Simulation summary

r²SCAN run on Ti5Si2Sb2 (#64) finished: net magnetization = 0.00 μB per atom
r²SCAN run on Ca3PtO6 (calcium platinum oxide) (#148) finished: mass of O2 liberated in step 1 per unit mass of starting material = 2.6 %
r²SCAN run on bismuth oxide (#227) finished: ΔH_f = -1.24 eV per atom [experiment: Bi2O3 (monoclinic, P21/c): formation enthalpy -574 kJ/mol (298 K)]
HSE run on Lu3Mg2GaHf2O12 (#142) finished: calculated lowest direct bandgap = 5.89 eV
r2SCAN+U run on ferric molybdate (#167) finished: largest local moment = 4.03 μ_B, J_s = 0.00 T, energy by which FM order is favored over the best competing order = -6 meV per magnetic atom [experiment: Fe2Mo3O12 (P21/c): ordered moment 4.34 μB (for Fe, neutron diffraction)]
DD-RSH-CAM with spin-orbit coupling run on Yb2ScTaO6 (ytterbium scandium tantalum oxide) (#14) finished: calculated DD-RSH-CAM E_g(min. direct) − E_g(fundamental) = 0.00 eV
r2SCAN+D4 run on LiPt4Te4 (lithium platinum telluride) (#164) finished: theoretical density = 10.81 g/cc, ΔE vs. competing phases = 64 meV/atom, DOS at the Fermi level = 0.38 per eV per atom
GGA-PBEsol run on PtCuAl2 (Fm-3m) finished: ΔH_f = -0.65 eV per atom
the study of a defect (r2SCAN, against HSE06's band edges, with one trapped carrier's self-interaction removed) run on strontium scandate (#63), Mg substitutional on Sc (Mg_{Sc}) finished: dopant E_form (mid-gap Fermi level) = 0.22 eV
r2SCAN+U run on Nb7V8SiO32 (P1) finished: modulus of rigidity = 105 GPa, elastic modulus = 273 GPa
r²SCAN run on La5Th3Ti4N14 (lanthanum thorium titanium nitride) (#99) finished: net magnetization = 0.00 μB per atom
r2SCAN+rVV10 run on K2SbH (#144) finished: net magnetization = 0.00 μB per atom